First-principles data

two-layer TaNi2Te2 was studied in r2SCAN+rVV10 (remark: this method failed a lab check: work of separation), where its interlayer separation energy equals 0.363 J/m^2. Within r2SCAN+rVV10, Al (110)/Pt5Se4 (001) is found to have a work of interfacial separation of 1.68 J/m^2, a shortest nearest-neighbour distance across the interface of 2.37 Å and a work function of the film minus that of the substrate of -1.16 eV. Within r2SCAN+rVV10, Mg (0001)/TiSi2 (001) (Cmcm), lattice match 3 is found to have a work of interfacial separation of 1.77 J/m^2, a shortest nearest-neighbour distance across the interface of 2.64 Å and a work function of the film minus that of the substrate of -0.727 eV. Ni3Sn4 (001)/TiAl3 (001) was studied in r2SCAN+rVV10, where its work of interfacial separation equals 2.81 J/m^2, its shortest nearest-neighbour distance across the interface equals 2.34 Å and its work function of the film minus that of the substrate equals 0.0824 eV. Within r2SCAN+rVV10, HfN (100)/AuZn (110), lattice match 2 is found to have a work of interfacial separation of 2.13 J/m^2, a shortest nearest-neighbour distance across the interface of 2.84 Å and a work function of the film minus that of the substrate of -2.68 eV. P63/mmc Ti2GaC(0001) on Fm-3m SrO(100) was studied in r2SCAN+rVV10 (remark: this method failed a lab check: work of separation), where its work of interfacial separation equals 0.884 J/m^2. Ba3SnO (110)/Nb3B4 (011), lattice match 3 was studied in r2SCAN+rVV10, where its work of interfacial separation equals 1.63 J/m^2, its shortest nearest-neighbour distance across the interface equals 2.92 Å and its work function of the film minus that of the substrate equals -3.59 eV. Within r2SCAN+rVV10, hexagonal Si3N4 (11-20)/CuBS2 (101) is found to have a work of interfacial separation of 1.62 J/m^2, a shortest nearest-neighbour distance across the interface of 1.69 Å and a dipole potential step across the interface of 2.93 eV. Pm-3m YPd3(100) on P4/nmm SnO(001) was studied in r2SCAN+rVV10 (remark: this method failed a lab check: work of separation), where its work of interfacial separation equals 1.82 J/m^2. Pnma MoO3(100) on Pm-3m ScF3(110) was studied in r2SCAN+rVV10, where its work of interfacial separation equals 0.390 J/m^2, its shortest nearest-neighbour distance across the interface equals 2.48 Å and its dipole potential step across the interface equals -1.61 eV. Within r2SCAN+rVV10, CaO2 (001)/ZnO (10-10) is found to have a work of interfacial separation of 0.883 J/m^2, a shortest nearest-neighbour distance across the interface of 2.36 Å and a dipole potential step across the interface of -0.708 eV. WC (11-20)/ZrNi3 (10-10) was studied in r2SCAN+rVV10, where its work of interfacial separation equals 4.81 J/m^2, its shortest nearest-neighbour distance across the interface equals 2.16 Å and its work function of the film minus that of the substrate equals -0.0497 eV. Within r2SCAN+rVV10, a film of W (110) on Ti-ended Ti2SC (0001) (211 MAX type) is found to have a work of separation (WoS) of 4.93 J/m^2, an adhesion work (no more than twice the surface energy of the metal) of 4.93 J/m^2, a contact angle of 75.0 degrees and a vertical distance across the interface of 2.39 Å. Within r2SCAN+rVV10, GdAlO3 (001)/NdGaO3 (100) is found to have a work of interfacial separation of 3.82 J/m^2, a shortest nearest-neighbour distance across the interface of 1.86 Å and a dipole potential step across the interface of -0.00379 eV. Within r2SCAN+rVV10, ZnO (11-20)/ferroelectric orthorhombic ZrO2 (210) is found to have a work of interfacial separation of 1.50 J/m^2, a shortest nearest-neighbour distance across the interface of 1.96 Å and a dipole potential step across the interface of 0.279 eV. Within r2SCAN+rVV10, RbSmSe2 (10-14)/RbHoSe2 (10-14) is found to have a work of interfacial separation of 0.923 J/m^2, a shortest nearest-neighbour distance across the interface of 2.88 Å and a dipole potential step across the interface of -0.00115 eV. Within r2SCAN+rVV10, Ti3AlN (100)/KMgF3 (100) (remark: this method failed a lab check: work of separation) is found to have a work of interfacial separation of 1.43 J/m^2. Within r2SCAN+rVV10, I4/mmm In(101) on Fd-3m ZnFe2O4(111) (remark: this method failed a lab check: work of separation) is found to have a work of interfacial separation of 1.36 J/m^2. CoSi2 (110)/W2C (010) was studied in r2SCAN+rVV10, where its work of interfacial separation equals 4.25 J/m^2, its shortest nearest-neighbour distance across the interface equals 1.96 Å and its work function of the film minus that of the substrate equals 0.329 eV. MoSi2 (001)/AlN (10-10) was studied in r2SCAN+rVV10 (remark: this method failed a lab check: work of separation), where its work of interfacial separation equals 2.60 J/m^2. PdCoO2 (0001)/In (101) was studied in r2SCAN+rVV10, where its work of interfacial separation equals 3.67 J/m^2, its shortest nearest-neighbour distance across the interface equals 2.51 Å and its work function of the film minus that of the substrate equals 0.425 eV. Within r2SCAN+rVV10, rhombohedral Al2O3 (0001)/YSF (0001) is found to have a work of interfacial separation of 1.79 J/m^2, a shortest nearest-neighbour distance across the interface of 1.73 Å and a dipole potential step across the interface of -1.73 eV. Within r2SCAN+rVV10, P-3m1 Pr2O2Se(0001) on P-3m1 Pr2O3(0001) is found to have a work of interfacial separation of 2.10 J/m^2, a shortest nearest-neighbour distance across the interface of 2.43 Å and a dipole potential step across the interface of 0.113 eV. K2Se (111)/B6O (0001) was studied in r2SCAN+rVV10, where its work of interfacial separation equals 0.753 J/m^2, its shortest nearest-neighbour distance across the interface equals 2.14 Å and its dipole potential step across the interface equals -4.24 eV. Within r2SCAN+rVV10, CaS (100)/Ca4P2O (001) is found to have a work of interfacial separation of 0.521 J/m^2, a shortest nearest-neighbour distance across the interface of 2.92 Å and a dipole potential step across the interface of 0.00253 eV. Within r2SCAN+rVV10, SiGe (110)/AlGaAs2 (100) [zincblende (110)] is found to have a work of interfacial separation of 2.33 J/m^2, a shortest nearest-neighbour distance across the interface of 2.39 Å and a dipole potential step across the interface of 0.422 eV. GaAs (100)/Ba2SnO4 (001) was studied in r2SCAN+rVV10, where its work of interfacial separation equals 1.01 J/m^2, its shortest nearest-neighbour distance across the interface equals 1.91 Å and its dipole potential step across the interface equals 3.05 eV. Within r2SCAN+rVV10, Fm-3m MgO(100) on I4/mmm Ba2PbO4(001) is found to have a work of interfacial separation of 0.708 J/m^2, a shortest nearest-neighbour distance across the interface of 2.17 Å and a dipole potential step across the interface of 1.51 eV. Within r2SCAN+rVV10, TiTe2 (0001)/BaTe (100) (remark: this method failed a lab check: work of separation) is found to have a work of interfacial separation of 0.355 J/m^2. Pt (110)/PbZrO3 (100) was studied in r2SCAN+rVV10 (remark: this method failed a lab check: work of separation), where its work of interfacial separation equals 1.32 J/m^2. Within r2SCAN+rVV10, NaI (110)/Th2N2Te (103) is found to have a work of interfacial separation of 0.448 J/m^2, a shortest nearest-neighbour distance across the interface of 2.35 Å and a dipole potential step across the interface of 0.0574 eV. Within r2SCAN+rVV10, Ba3V2O8 (01-12)/MoO3 (100) is found to have a work of interfacial separation of 0.302 J/m^2, a shortest nearest-neighbour distance across the interface of 2.59 Å and a dipole potential step across the interface of -0.895 eV.